[PET-OMAD-S (machine-learned potential)] Cs2SnGeI6 (P4/m): lowest q = 0 optical phonon frequency ν_opt (minus sign if imaginary) = -92.05 cm⁻¹